First-principles data

At the optB88-vdW//rev-vdW-DF2 level, the reaction Rh(C2H4)2(acac)* → Rh(CH3C(O)CHC(CH2)O)(C2H4)2* + H* on Rh(111) precovered with 1.3 acac per nm² (1.57 nm² cell, acac: acetylacetonate) (remark: the same calculation in rev-vdW-DF2 missed its lab check on clean surfaces' barriers) shows an energy barrier for the surface reaction from the adsorbed initial state of 0.63 eV and a change in apparent activation energy relative to the clean surface, both measured from the gas phase of 0.15 eV.
According to RPBE//rev-vdW-DF2, the reaction MoO2(acac)2* → MoO2(CH3C(O)CHC(CH2)O)(acac)* + H* on Mo(321) precovered with 16.2 B per nm² (1.67 nm² cell, acac: acetylacetonate) has an energy barrier for the surface reaction from the adsorbed initial state of 1.04 eV and an ETS relative to the gas-phase reactant of -0.24 eV.
At the optB88-vdW//rev-vdW-DF2 level, the reaction Ru(chd)(CO)3* → Ru(chd)(CO)2* + CO* on Ru(10-15) precovered with 5.9 NH per nm² (1.69 nm² cell, chd: 1,3-cyclohexadiene) (remark: the same calculation in rev-vdW-DF2 missed its lab check on clean surfaces' barriers; the layer rearranges into a higher form than its reference, and a lower one may exist; an adsorbed state may be short-lived; the search may have missed a lower arrangement of the layer) shows an energy barrier for the surface reaction from the adsorbed initial state of 0.22 eV.